{"formula": "L21 Ni₂MnGa", "case": "+0.5% biaxial strain parallel to (001)", "xc": "PBE", "cell volume per atom [Å^3/atom]": 12}
{"formula": "KLiTe", "sg": "P4/nmm", "case": "+1% biaxial strain parallel to (001)", "xc": "PBE", "remark": "without LO-TO splitting", "highest Γ-point phonon frequency [1/cm]": 320}
{"formula": "Pb2SnS2Se", "sg": "Imm2", "case": "-1.5% biaxial strain in the (001) plane", "xc": "PBEsol", "energy difference ΔE with respect to the unstrained lattice [meV/atom]": 4.210, "average in-plane stress (tensile positive) [GPa]": -1.720}
{"formula": "LiFeHfO4", "sg": "I-4m2", "xc": "r2SCAN", "remark": "doubtful", "mh* (harmonic average over directions) [m₀]": 7.418}